Calculated properties

[DFT-r2SCAN] B located at the Σ7 (321)[1̄11] symmetrical tilt grain boundary in body-centred cubic Mo, Γ = 1/0.93 atoms/nm² (remark: only its sign was checked against measurements): Rice-Wang change in the work of separation per solute atom (negative if embrittling) (solute at its most stable site on either fracture surface) = 0.60 eV, change in the work of separation per area (solute at its most stable site on either fracture surface) = 0.10 J/m²
[DFT-PBEsol] carbon solute at the Σ7 CSL symmetric tilt boundary (321)[1̄11] in fcc copper, Γ = 1/0.96 atoms/nm² (remark: only its sign in r2SCAN was checked against measurements): Rice-Wang change in the work of separation per solute atom (negative if embrittling) (solute left where the cleavage finds it) = 0.17 eV
[RPBE] Mn at the (10-12)[1-210] symmetric tilt grain boundary in hcp Ru, one solute atom per 0.69 nm² (remark: only its sign in r2SCAN was checked against measurements): Rice-Wang change in the work of separation per solute atom (negative if embrittling) (solute at its most stable site on either fracture surface) = -0.16 eV